Calculated properties

Calculations on a (010) slab of MoBe in Cmcm, #63 with DFT-r2SCAN yield a work function of 4.99 eV.
With r2SCAN+rVV10, we obtain for a (221) slab of Mg5In3 in Cmmm, #65 a work function of 3.86 eV.